## wurtzite GaN, Mn-Li pair (Mn(Ga)–Liᵢ), charge +1, spin 2, about C1 symmetry, nucleus: Ga with 4 N at 1.93 to 1.96 Å, 3.01 Å from the atom with the most spin
DD-PBE0 on HSE06 geometries results
remark: the isotropic part lacks core polarization
isotropic ⁶⁹Ga hyperfine coupling a: 14.8 MHz
axial ⁶⁹Ga hyperfine coupling b (A∥ = a + 2b): 1.11 MHz